{"compound": "Ba3Zn8", "space_group": "Immm", "method": "r2SCAN", "electrons per atom (filled shells, Ba 5p)": 6.0, "band centre from the Fermi level (filled shells, Ba 5p) [eV]": -13.83, "electrons per atom (filled shells, Zn 3d)": 10, "band centre from the Fermi level (filled shells, Zn 3d) [eV]": -7.37}